crystal & system & method & remark & result \\
\hline
amorphous InGaZnO_x (In/Ga/Zn molar ratio 2/3/1) & O atom (bonded to 2 Ga and 1 Zn; to 2 Ga without the defect; 2.88 Å from the defect) at an O vacancy holding one H (charge -1; as H on metal; the missing O was bonded to 1 In, 2 Ga and 1 Zn; nearest metals Ga at 1.6 Å, Ga at 1.8 Å, Zn at 2.5 Å, In at 2.8 Å and Ga at 3.3 Å) & r²SCAN & such values missed their lab check; a learned potential made the glass; metals trap two of the electrons, and in HSE06 such forms are almost never as stable as charge +1 & quadrupole coupling C_Q of ¹⁷O -2.77 MHz; field-gradient asymmetry η 0.49 \\
amorphous InGaZnO_x (In/Ga/Zn molar ratio 1/3/2) & O atom (bonded to 1 In and 2 Ga at 1.83 to 2.17 Å), quenched structure 6, no defects & r²SCAN & such values missed their lab check; a learned potential made the glass & quadrupole coupling C_Q of ¹⁷O 4.53 MHz; field-gradient asymmetry η 0.58 \\
am-In$_2$O$_3$ & O atom (bonded to 3 In; 2.85 Å from the defect) at interstitial H (charge -1; as a hydroxyl; nearest metals In at 2.5 Å, In at 2.6 Å, In at 2.6 Å, In at 2.7 Å and In at 3.0 Å) & LAK on r2SCAN geometries & such values missed their lab check; a learned potential made the glass; it may ionize in a larger cell; metals trap two of the electrons, and in HSE06 such forms are almost never as stable as charge +1; includes a lasting rearrangement of the glass; the sign means little, as η is near 1 & quadrupole coupling C_Q of ¹⁷O -3.64 MHz \\
amorphous gallium-zinc oxide (1:1 Ga:Zn) & O atom (bonded to 3 Ga and 1 Zn; 3.49 Å from the defect) at an O vacancy holding one H (charge +1; as H on metal; the missing O was bonded to 1 Ga and 3 Zn; nearest metals Zn at 1.9 Å, Zn at 1.9 Å, Ga at 2.0 Å, Zn at 2.4 Å and Zn at 3.7 Å) & r²SCAN & such values missed their lab check; a learned potential made the glass; the sign means little, as η is near 1 & quadrupole coupling C_Q of ¹⁷O -2.65 MHz; field-gradient asymmetry η 0.91 \\
amorphous InGaZnO_x (In/Ga/Zn molar ratio 2/1/3) & O atom (bonded to 1 In, 1 Ga and 1 Zn at 1.81 to 2.07 Å), quenched structure 7, no defects & HSE06 on r2SCAN geometries & such values missed their lab check; a learned potential made the glass & quadrupole coupling C_Q of ¹⁷O -4.14 MHz \\
amorphous indium-zinc oxide (5:1 In:Zn) & O atom (bonded to 3 In and 1 Zn; 2.69 Å from the defect) at an O vacancy holding one H (charge +1; as H on metal; the missing O was bonded to 4 In; nearest metals In at 2.0 Å, In at 2.4 Å, In at 2.4 Å, In at 2.9 Å and In at 3.4 Å) & LAK on r2SCAN geometries & such values missed their lab check; a learned potential made the glass; the sign means little, as η is near 1 & quadrupole coupling C_Q of ¹⁷O -2.43 MHz \\
amorphous InGaZnO_x (In/Ga/Zn molar ratio 3/1/1) & O atom (bonded to 2 In, 1 Ga and 1 Zn; 2.73 Å from the defect) at an O vacancy with one H 3.6 Å away (charge -1; as H on metal; the missing O was bonded to 2 In and 1 Zn; the metals nearest to the vacant site are In at 1.6 Å, In at 2.1 Å, In at 2.2 Å, Zn at 2.6 Å and Zn at 3.1 Å) & HSE06 on r2SCAN geometries & such values missed their lab check; a learned potential made the glass; it may ionize in a larger cell; metals trap two of the electrons, and in HSE06 such forms are almost never as stable as charge +1 & quadrupole coupling C_Q of ¹⁷O -2.28 MHz \\
amorphous InGaZnO_x (In/Ga/Zn molar ratio 1/4/1) & O atom (bonded to 2 Ga and 1 Zn; 3.39 Å from the defect) at interstitial H (charge +1; as a hydroxyl; nearest metals Ga at 2.5 Å, Ga at 2.5 Å, Ga at 2.8 Å, Ga at 2.8 Å and In at 3.0 Å) & r²SCAN & such values missed their lab check; a learned potential made the glass & quadrupole coupling C_Q of ¹⁷O 4.12 MHz; field-gradient asymmetry η 0.38 \\
amorphous In-Ga oxide (In:Ga = 2:1) & O atom (bonded to 2 In and 1 Ga; 2.91 Å from the defect) at interstitial H (charge -1; as H on metal; nearest metals In at 1.8 Å, In at 2.0 Å, Ga at 2.4 Å, Ga at 3.3 Å and Ga at 3.6 Å) & HSE06 on r2SCAN geometries & such values missed their lab check; a learned potential made the glass; usually not the lowest form at this charge & quadrupole coupling C_Q of ¹⁷O 5.65 MHz \\
amorphous InGaZnO_x (In/Ga/Zn molar ratio 3/2/1) & O atom (bonded to 3 In; 3.77 Å from the defect) at an O vacancy holding two H (charge 0; as two H on metals; the missing O was bonded to 3 In and 1 Ga; nearest metals In at 2.1 Å, Ga at 2.2 Å, In at 2.4 Å, In at 2.4 Å and Ga at 3.7 Å) & HSE06 on r2SCAN geometries & such values missed their lab check; a learned potential made the glass & quadrupole coupling C_Q of ¹⁷O 2.55 MHz \\
amorphous indium-zinc oxide (1:1 In:Zn) & O atom (bonded to 1 In and 2 Zn; 3.93 Å from the defect) at an O vacancy (charge 0; the missing O was bonded to 1 In and 2 Zn; nearest metals Zn at 1.4 Å, Zn at 1.7 Å, In at 1.9 Å, Zn at 3.4 Å and Zn at 3.5 Å) & HSE06 on r2SCAN geometries & such values missed their lab check; a learned potential made the glass & quadrupole coupling C_Q of ¹⁷O 5.40 MHz \\
amorphous InGaZnO4 & O atom (bonded to 1 In, 1 Ga and 1 Zn; to 1 In, 2 Ga and 1 Zn without the defect; 2.70 Å from the defect) at interstitial H (charge -1; as H on metal; nearest metals Zn at 1.6 Å, In at 1.9 Å, Zn at 2.5 Å, Ga at 3.5 Å and Ga at 3.5 Å) & HSE06 on r2SCAN geometries & such values missed their lab check; a learned potential made the glass; usually not the lowest form at this charge; the sign means little, as η is near 1 & quadrupole coupling C_Q of ¹⁷O 4.39 MHz \\
amorphous indium-gallium oxide (1:5 In:Ga) & O atom (bonded to 3 Ga at 1.89 to 1.98 Å), quenched structure 3, no defects & r²SCAN & such values missed their lab check; a learned potential made the glass & quadrupole coupling C_Q of ¹⁷O 5.01 MHz; field-gradient asymmetry η 0.48 \\
amorphous InGaZnO_x (In/Ga/Zn molar ratio 2/1/2) & O atom (bonded to 2 In, 1 Ga and 1 Zn at 1.92 to 2.22 Å), quenched structure 7, no defects & HSE06 on r2SCAN geometries & such values missed their lab check; a learned potential made the glass & quadrupole coupling C_Q of ¹⁷O -2.47 MHz \\
amorphous indium-gallium oxide (3:1 In:Ga) & O atom (bonded to 2 In and 1 Ga; 3.90 Å from the defect) at interstitial H (charge -1; as a hydroxyl; nearest metals Ga at 2.3 Å, Ga at 2.4 Å, In at 2.8 Å, In at 3.0 Å and In at 3.1 Å) & LAK on r2SCAN geometries & such values missed their lab check; a learned potential made the glass; it may ionize in a larger cell; metals trap two of the electrons, and in HSE06 such forms are almost never as stable as charge +1 & quadrupole coupling C_Q of ¹⁷O 3.79 MHz \\
amorphous InGaZnO_x (In/Ga/Zn molar ratio 1/2/1) & O atom (bonded to 1 In, 1 Ga and 1 Zn at 1.82 to 2.14 Å), quenched structure 5, no defects & r²SCAN & such values missed their lab check; a learned potential made the glass & quadrupole coupling C_Q of ¹⁷O 4.75 MHz; field-gradient asymmetry η 0.73 \\
am-Ga$_2$O$_3$ & O atom (bonded to 4 Ga at 1.87 to 2.18 Å), quenched structure 8, no defects & HSE06 on r2SCAN geometries & such values missed their lab check; a learned potential made the glass & quadrupole coupling C_Q of ¹⁷O 3.03 MHz \\
amorphous InGaZnO_x (In/Ga/Zn molar ratio 4/1/1) & O atom (bonded to 4 In; 2.64 Å from the defect) at an O vacancy holding two H (charge 0; as two H on metals; the missing O was bonded to 4 In; nearest metals In at 2.1 Å, In at 2.2 Å, In at 2.3 Å, In at 2.4 Å and Ga at 3.2 Å) & r²SCAN & such values missed their lab check; a learned potential made the glass & quadrupole coupling C_Q of ¹⁷O 2.33 MHz; field-gradient asymmetry η 0.69 \\
amorphous indium-zinc oxide (1:3 In:Zn) & O atom (bonded to 2 In and 2 Zn; to 1 In and 2 Zn without the defect; 3.35 Å from the defect) at interstitial H (charge +1; as a hydroxyl; nearest metals Zn at 2.4 Å, Zn at 2.5 Å, In at 2.6 Å, In at 2.9 Å and Zn at 2.9 Å) & r²SCAN & such values missed their lab check; a learned potential made the glass; includes a lasting rearrangement of the glass & quadrupole coupling C_Q of ¹⁷O 2.96 MHz; field-gradient asymmetry η 0.39 \\
amorphous In-Zn oxide (In:Zn = 2:1) & O atom (bonded to 3 In and 1 Zn at 2.07 to 2.37 Å), defect-free, quenched sample 8 & r²SCAN & such values missed their lab check; a learned potential made the glass & quadrupole coupling C_Q of ¹⁷O -2.65 MHz; field-gradient asymmetry η 0.41 \\
amorphous indium-zinc oxide (1:2 In:Zn) & O atom (bonded to 1 In and 3 Zn; 3.18 Å from the defect) at interstitial H (charge -1; as H on metal; nearest metals In at 1.9 Å, In at 2.0 Å, Zn at 2.8 Å, In at 2.9 Å and Zn at 3.1 Å) & LAK on r2SCAN geometries & such values missed their lab check; a learned potential made the glass; usually not the lowest form at this charge & quadrupole coupling C_Q of ¹⁷O 1.69 MHz \\
amorphous gallium-zinc oxide (5:1 Ga:Zn) & O atom (bonded to 2 Ga and 1 Zn at 1.82 to 1.99 Å) (the higher in coupling of 2 such), quenched structure 3, no defects & HSE06 on r2SCAN geometries & such values missed their lab check; a learned potential made the glass & quadrupole coupling C_Q of ¹⁷O 6.47 MHz \\
amorphous In-Ga oxide (In:Ga = 1:1) & O atom (bonded to 2 In and 1 Ga; 3.83 Å from the defect) at interstitial H (charge -1; as a hydroxyl; nearest metals Ga at 2.3 Å, Ga at 2.6 Å, In at 2.6 Å, Ga at 2.7 Å and In at 2.7 Å) & r²SCAN & such values missed their lab check; a learned potential made the glass; metals trap two of the electrons, and in HSE06 such forms are almost never as stable as charge +1; includes a lasting rearrangement of the glass & quadrupole coupling C_Q of ¹⁷O 5.23 MHz; field-gradient asymmetry η 0.45 \\
amorphous In-Ga-Zn oxide (In:Ga:Zn = 1:3:6) & O atom (bonded to 1 Ga and 3 Zn at 1.82 to 2.41 Å), defect-free, quenched sample 8 & HSE06 on r2SCAN geometries & such values missed their lab check; a learned potential made the glass & quadrupole coupling C_Q of ¹⁷O 3.72 MHz \\
amorphous InGaZnO_x (In/Ga/Zn molar ratio 2/1/1) & O atom (neighbours Zn at 1.87 Å (which has 4 O), Ga at 1.93 Å (5 O), In at 2.11 Å (5 O); 2.56 Å from the defect) at interstitial H (charge -1; as H on metal; nearest metals In at 1.8 Å, In at 2.1 Å, In at 2.8 Å, Ga at 3.1 Å and In at 3.2 Å) & r²SCAN & such values missed their lab check; a learned potential made the glass; usually not the lowest form at this charge & quadrupole coupling C_Q of ¹⁷O 5.07 MHz; field-gradient asymmetry η 0.52 \\
amorphous gallium-zinc oxide (2:1 Ga:Zn) & O atom (bonded to 2 Ga and 1 Zn at 1.80 to 1.95 Å), quenched structure 4, no defects & HSE06 on r2SCAN geometries & such values missed their lab check; a learned potential made the glass & quadrupole coupling C_Q of ¹⁷O 5.85 MHz \\
amorphous InGaZnO_x (In/Ga/Zn molar ratio 5/1/6) & O atom (bonded to 1 In and 3 Zn at 1.89 to 2.16 Å), quenched structure 7, no defects & r²SCAN & such values missed their lab check; a learned potential made the glass & quadrupole coupling C_Q of ¹⁷O -2.76 MHz; field-gradient asymmetry η 0.12 \\
amorphous InGaZnO_x (In/Ga/Zn molar ratio 3/1/2) & O atom (bonded to 3 In and 2 Zn; 3.73 Å from the defect) at interstitial H (charge -1; as a hydroxyl; nearest metals Zn at 2.6 Å, In at 2.8 Å, Ga at 2.8 Å, In at 2.8 Å and Zn at 2.9 Å) & r²SCAN & such values missed their lab check; a learned potential made the glass; it may ionize in a larger cell; metals trap two of the electrons, and in HSE06 such forms are almost never as stable as charge +1 & quadrupole coupling C_Q of ¹⁷O 2.28 MHz; field-gradient asymmetry η 0.33 \\
amorphous InGaZnO_x (In/Ga/Zn molar ratio 5/1/3) & O atom (bonded to 2 In and 2 Zn; to 2 In and 1 Zn without the defect; 3.11 Å from the defect) at an O vacancy holding one H (charge +1; as H on metal; the missing O was bonded to 2 In and 2 Zn; nearest metals In at 1.9 Å, Zn at 2.0 Å, Zn at 2.4 Å, In at 2.6 Å and Ga at 3.5 Å) & LAK on r2SCAN geometries & such values missed their lab check; a learned potential made the glass; the sign means little, as η is near 1 & quadrupole coupling C_Q of ¹⁷O -2.48 MHz \\
amorphous gallium-zinc oxide (1:2 Ga:Zn) & O atom (bonded to 2 Ga and 1 Zn; 2.81 Å from the defect) at an O vacancy (charge +2; the missing O was bonded to 1 Ga and 3 Zn; nearest metals Zn at 2.5 Å, Zn at 2.7 Å, Zn at 2.8 Å, Zn at 2.9 Å and Ga at 3.0 Å) & HSE06 on r2SCAN geometries & such values missed their lab check; a learned potential made the glass; includes a lasting rearrangement of the glass; the sign means little, as η is near 1 & quadrupole coupling C_Q of ¹⁷O 4.92 MHz \\